Formula	Case	Method	Remark	Vertical photoluminescence energy for hole capture at charge +1 [eV]	Optical ionization energy (vertical) for hole detrapping from charge +2 [eV]
monoclinic HfO2	C interstitial (C_i), total magnetic moment 0 μB for q = +2 and 1 μB for q = +1	DFT-r2SCAN	the host also self-traps holes; such energies were too low in their lab check	1.13	3.98